Simulation summary

an optimally tuned hybrid (PBE-based) predicts that Ba₂YGaTe₅ in Cmc2₁, orthorhombic has a tuned share of exact exchange at short range of 41.3 % and a spread of the Wannier function that it's tuned on of 3.50 Å².

DFT (r2SCAN) predicts that Sr3NiO5 in I4/mcm has a largest atomic moment of 1.92 μB, a magnetisation of 0.36 T, a size of the spin polarisation at Fermi level of 100 % and a lead of parallel spins over the best other order of 27 meV per magnetic atom.

r²SCAN+rVV10 gives Ba₃Cd₂Sb₂Te₂ in P3̄m1, trigonal an energy of formation of -1.28 eV/atom.

DFT (r2SCAN) gives Sr2Ni3Sb2O12 in C2/m a volume of 13.2 Å³/atom.

hybrid DFT (HSE06) predicts that LiH2(BH4) in I41md has a calculated band gap of 8.03 eV.

PET-OMAD, anharmonic (SCPH), static frequency at 300 K, on a structure that the potential relaxed and DFT didn't gives MgZn3Te4 in I-42m (temperature: 300) a static frequency of the lowest optical mode at Γ at 300 K by SCPH in a learned potential of 49 cm⁻¹.

r²SCAN+rVV10 predicts that Cu₂HgS₂ in C2/m, monoclinic has a volume of 19.8 Å³/atom.

r²SCAN+rVV10 predicts that Ti₃B₂C₂ in R3̄m, rhombohedral has a density of 4.76 g/cm³, an energy above competing phases of 10 meV/atom, a cohesive energy of 7.16 eV/atom and a states at Fermi level of 0.13 per eV per atom.

DFT (r2SCAN) gives CsPaF₆ in Cmme, orthorhombic a net moment of 0.00 μB/atom.

DFT (r2SCAN) gives KFe2P4 in I4/mmm a density of 3.84 g/cm³, a cohesive energy of 3.72 eV/atom and a states at Fermi level of 0.325 per eV per atom.

DFT (r2SCAN) gives EuAlH5 in Immm a density of 4.38 g/cm³, an energy above competing phases of 66 meV/atom and a cohesive energy of 2.83 eV/atom.

DFT-PBE predicts that CeTiGe in P4/nmm has a bulk modulus of 66 GPa.

DFT (r2SCAN) gives ZrTaCoB6 in Pmma a net moment of 0.00 μB/atom.

DFT (r2SCAN) gives SmZnPO in R3̄m, rhombohedral a density of 6.34 g/cm³ and an energy above competing phases of -79 meV/atom.

r²SCAN+U predicts that MnVO₄ in C2/c, monoclinic has a net moment of 0.00 μB/atom.

r²SCAN+U gives Ca₃Fe₂O₅Cl₂ in Imm2, orthorhombic a density of 3.65 g/cm³ and an energy above competing phases of 18 meV/atom.

DFT-PBE gives BeAl₂Se₄ in I4̄, tetragonal a volume of 22.8 Å³/atom.

DFT (r2SCAN) predicts that Ti₃BeN in Cmcm, orthorhombic has a density of 4.41 g/cm³, an energy above competing phases of -4 meV/atom, a cohesive energy of 5.48 eV/atom and a states at Fermi level of 0.82 per eV per atom.

r²SCAN+U predicts that Li₂MnCl₄ in Fd3̄m, cubic has a volume of 20.7 Å³/atom.

r²SCAN+U predicts that rhombohedral LaCoO₃ has a density of 7.06 g/cm³. When it is measured, the density is 7.3 g/cm³ (perovskite, from unit-cell volume).

r²SCAN+U predicts that Ni8O9 in Cm (remark: the magnetic order is undecided) has a largest atomic moment of 1.65 μB, a magnetisation of 0.44 T, a size of the spin polarisation at Fermi level of 100 % and a lead of parallel spins over the best other order of -8 meV per magnetic atom.

DFT (r2SCAN) predicts that CoFe₂V₃O₈ in R3̄m, rhombohedral has an energy of formation of -2.12 eV/atom.

DFT (r2SCAN) predicts that ZrVB₄ in Cmmm, orthorhombic (treated as non-magnetic) has a volume of 9.2 Å³/atom.

hybrid DFT (HSE06) gives Fr₂Se₂ in P6̄2m, hexagonal a calculated band gap of 1.78 eV.

DFT (r2SCAN) predicts that LiMg2NCl2 in P-3m1 has a bulk modulus of 70 GPa.

DFT (LDA) gives Pd₄Pt₃Cu₄ in C2/m, monoclinic a volume of 13.3 Å³/atom.

DFT (r2SCAN) predicts that BaMg₂As₂ in Pnma, orthorhombic has an energy of formation of -1.12 eV/atom.

r²SCAN linear response gives LaAc₃Fe₄O₁₂ in Im3̄m, cubic a magnon bandwidth by linear response of 122 meV, a Curie-Weiss temperature by linear response of -955 K and a magnon speed by linear response of 42.9 km/s.

DFT (r2SCAN) predicts that TaMnP in Pnma, orthorhombic has a density of 11.16 g/cm³, an energy above competing phases of -60 meV/atom, a cohesive energy of 5.64 eV/atom and a states at Fermi level of 0.49 per eV per atom.

hybrid DFT (HSE06) predicts that TlCuS in Pnma, orthorhombic has a calculated band gap of 0.72 eV.

DFT (r2SCAN) gives KNb6Se8 in P-3 a density of 6.51 g/cm³, an energy above competing phases of -2 meV/atom, a cohesive energy of 5.06 eV/atom and a states at Fermi level of 0.15 per eV per atom.

r²SCAN+U gives NaFeAlF₇ in Imma, orthorhombic a density of 2.92 g/cm³ and an energy above competing phases of 35 meV/atom.